compound & system & method & remark & ¹⁷O C_Q [MHz] & asymmetry parameter of the nuclear quadrupole interaction \\
\hline
low-density non-crystalline InGaZnO4 (mass density 5.53 g/cm³) & O atom (bonded to 1 Ga and 2 Zn; 2.73 Å from the defect) at interstitial H (charge -1; as H on metal; nearest metals Zn at 1.7 Å, Zn at 1.7 Å, Ga at 3.3 Å, Zn at 3.5 Å and In at 3.7 Å) & r2SCAN & such values missed their lab check; a learned potential made the glass; usually not the lowest form at this charge & 5.75 & 0.56 \\